| Formula | Symmetry | System | Method | Remark | Highest zone-center phonon frequency [cm-1] |
|---|---|---|---|---|---|
| trigonal Al6CuCo3 | P3m1, No. 156 | - | MACE-MPA-0 (machine-learned potential) | without LO-TO splitting | 345 |
| tetragonal Zn5Au | P4/mmm, No. 123 | - | PET-MAD-S 1.6 (machine-learned potential) | without LO-TO splitting | 166 |
| Zr3CrSi4C8 | P1 | - | SevenNet-l3i5 (machine-learned potential) | without LO-TO splitting | 835 |
| monoclinic ZnHgSeTe | Cc, No. 9 | - | PET-OMAD-S (machine-learned potential) | without LO-TO splitting | 213 |
| trigonal AlGa7S8 | P3m1, No. 156 | - | rVV10 | without LO-TO splitting | 436 |
| tetragonal CoTi5 | P4/mmm, No. 123 | - | DFT (PBEsol) | without LO-TO splitting | 297 |
| orthorhombic BiIn3Ni2 | Fmm2, No. 42 | - | DFT (r2SCAN) | without LO-TO splitting | 180 |
| cubic SnTi3C | Pm-3m, No. 221 | - | SevenNet-l3i5 (machine-learned potential) | without LO-TO splitting | 493 |
| cubic Co2O3 | Ia-3, No. 206 | - | DFT (PBEsol) | without LO-TO splitting | 696 |
| Ba2NiP2 | I4/mmm | - | PET-OMat-S (machine-learned potential) | without LO-TO splitting | 444 |
| ReMoP2 | P63/mmc | - | DFT (PBEsol) | without LO-TO splitting | 446 |
| triclinic C28H14I2N4 | P-1, No. 2 | - | PET-MAD-S 1.6+D3(BJ) (machine-learned potential) | doubtful: it relaxed to a cell whose proportions differ from the given one's by over 8%; without LO-TO splitting | 3196 |
| RbPtO6I | P312 | - | DFT (PBEsol) | without LO-TO splitting | 645 |
| monoclinic Ti3B2O | C2/m, No. 12 | - | MACE-MPA-0 (machine-learned potential) | without LO-TO splitting | 574 |
| trigonal Al2Ga4PSb5 | P3m1, No. 156 | - | DFT (PBEsol) | without LO-TO splitting | 346 |
| orthorhombic SnHg2Cu4GeO8 | Amm2, No. 38 | - | MACE-MPA-0 (machine-learned potential) | without LO-TO splitting | 651 |
| tetragonal Pb3BaS4 | P4/mmm, No. 123 | - | AM05 | without LO-TO splitting | 235 |
| rhombohedral In7NAs3P3 | R3m, No. 160 | - | MACE-MPA-0 (machine-learned potential) | without LO-TO splitting | 516 |
| tetragonal MoMgO4 | I4_1/a, No. 88 | - | PET-MAD-S 1.6 (machine-learned potential) | without LO-TO splitting | 855 |
| rhombohedral Mg4Ir3 | R-3m, No. 166 | - | hybrid DFT (HSE06) | doubtful: it relaxed to a cell whose proportions differ from the given one's by over 8%; without LO-TO splitting | 332 |
| tetragonal Tl2TeCl4I2 | I4/m, No. 87 | - | DFT (PBEsol) | without LO-TO splitting | 264 |
| tetragonal Ga3PAs2 | I-4m2, No. 119 | - | SevenNet-0+D3(BJ) (machine-learned potential) | without LO-TO splitting | 335 |
| monoclinic MoTa7 | C2/m, No. 12 | - | EAM (force field) | without LO-TO splitting | 191 |
| orthorhombic NiPtCo4 | Pmm2, No. 25 | - | EAM (force field) | without LO-TO splitting | 301 |
| Cu4Rh2NiAl7 | C2/m | - | PET-OMat-S (machine-learned potential) | without LO-TO splitting | 330 |
| monoclinic Ru2PtTi | P2_1/m, No. 11 | - | DFT (PBEsol) | without LO-TO splitting | 249 |
| cubic Ir3Si | Fm-3m, No. 225 | - | MACE-MPA-0 (machine-learned potential) | without LO-TO splitting | 145 |
| BaMg2Si2O7 | C2/c | +4.5% biaxial strain in the (001) plane | PET-MAD-S 1.6 (machine-learned potential) | without LO-TO splitting | 1028 |
| monoclinic Sn4LaSr | P2/m, No. 10 | - | MACE-MPA-0 (machine-learned potential) | without LO-TO splitting | 140 |
| monoclinic Al3InBAs5 | Cm, No. 8 | - | MACE-MPA-0 (machine-learned potential) | without LO-TO splitting | 436 |
| tetragonal PbCoRh2 | I4/mmm, No. 139 | - | DFT-LDA | without LO-TO splitting | 216 |
| orthorhombic ZnMg3O4 | Pmmm, No. 47 | biaxial ε∥ = +1%, (100) plane | DFT (PBEsol) | without LO-TO splitting | 559 |